Simulation summary

compound; space group; system; functional; result
Rb2LiCrF6; Fm-3m; double counting: following, kelvin: 600; PBEsol+DMFT at 600 K, paramagnetic; "paramagnet's largest lasting local moment along one axis by DMFT 2.9 μB; largest instantaneous local moment along one axis by DMFT 3.02 μB"
KCo2Te2; Cmmm; j: 0.7, double counting: fixed, kelvin: 600; PBEsol+DMFT at 600 K with J = 0.7 eV and a fixed double counting, paramagnetic; "paramagnet's largest lasting local moment along one axis by DMFT 1.0 μB; largest instantaneous local moment along one axis by DMFT 1.64 μB"
LiBaFeSe3; C2/m; double counting: fixed, kelvin: 600; PBEsol+DMFT at 600 K with a fixed double counting, paramagnetic; "paramagnet's largest lasting local moment along one axis by DMFT 2.9 μB; largest instantaneous local moment along one axis by DMFT 3.06 μB"
CsRbFe2Te4; Cm; double counting: fixed, kelvin: 600; PBEsol+DMFT at 600 K with a fixed double counting, paramagnetic; "paramagnet's largest lasting local moment along one axis by DMFT 2.5 μB; largest instantaneous local moment along one axis by DMFT 2.75 μB"
Cs2CuHg2O4; C2/c; double counting: following, kelvin: 600; PBEsol+DMFT at 600 K, paramagnetic; "paramagnet's largest lasting local moment along one axis by DMFT 0.8 μB; largest instantaneous local moment along one axis by DMFT 0.92 μB"
Rb2MnCl5; P4/mmm; double counting: following, kelvin: 600; PBEsol+DMFT at 600 K, paramagnetic; paramagnet's largest lasting local moment along one axis by DMFT 4.1 μB
Fe2O(PO4); C2/c; double counting: following, kelvin: 600; PBEsol+DMFT at 600 K, paramagnetic; "paramagnet's largest lasting local moment along one axis by DMFT 4.8 μB; largest instantaneous local moment along one axis by DMFT 4.79 μB"
Na3Ni2AlO6; C2/m; double counting: following, kelvin: 600; PBEsol+DMFT at 600 K, paramagnetic; "paramagnet's largest lasting local moment along one axis by DMFT 1.0 μB; largest instantaneous local moment along one axis by DMFT 1.35 μB"
LiCoBO3; P-1; kelvin: 600; PBEsol+DMFT at 600 K, paramagnetic; "paramagnet's largest lasting local moment along one axis by DMFT 2.9 μB; largest instantaneous local moment along one axis by DMFT 2.90 μB"
monoclinic sodium nickel dioxide; -; double counting: following, kelvin: 300; PBEsol+DMFT at 300 K, paramagnetic; "paramagnet's largest lasting local moment along one axis by DMFT 1.0 μB; largest instantaneous local moment along one axis by DMFT 1.34 μB"
GaCr(BO3)2; R-3; u: 7.0, double counting: following, kelvin: 600; PBEsol+DMFT at 600 K with U = 7 eV, paramagnetic; "paramagnet's largest lasting local moment along one axis by DMFT 3.0 μB; largest instantaneous local moment along one axis by DMFT 3.10 μB"
Li2CrO3; C2/c; double counting: fixed, kelvin: 600; PBEsol+DMFT at 600 K with a fixed double counting, paramagnetic; "paramagnet's largest lasting local moment along one axis by DMFT 1.9 μB; largest instantaneous local moment along one axis by DMFT 2.33 μB"
VBr3 (vanadium tribromide); P-31m; double counting: fixed, kelvin: 600; PBEsol+DMFT at 600 K with a fixed double counting, paramagnetic; "paramagnet's largest lasting local moment along one axis by DMFT 2.1 μB; largest instantaneous local moment along one axis by DMFT 2.39 μB"
MnScF6; P4/m; double counting: following, kelvin: 600; PBEsol+DMFT at 600 K, paramagnetic; "paramagnet's largest lasting local moment along one axis by DMFT 3.9 μB; largest instantaneous local moment along one axis by DMFT 3.95 μB"
CsCoCl4; I4_1/a; double counting: fixed, kelvin: 600; PBEsol+DMFT at 600 K with a fixed double counting, paramagnetic; "paramagnet's largest lasting local moment along one axis by DMFT 2.8 μB; largest instantaneous local moment along one axis by DMFT 2.89 μB"